{"compound": "ordered Sn0.2Si0.8C", "space_group": "#156", "system": "+4.5% uniaxial strain along [11-20]", "method": "PBE+D3(BJ)", "CBM effective mass [m_e]": 0.44}